DFT results

Within r2SCAN+rVV10, cubic Cs2IrCl6 (Fm-3m) is found to have a CBM effective mass of 5.00 m0. Ta3Mo7 (C2/m) was studied in r2SCAN, where its Bader partial charge averaged over Ta sites equals 0.60 e and its Bader partial charge averaged over Mo sites equals -0.26 e.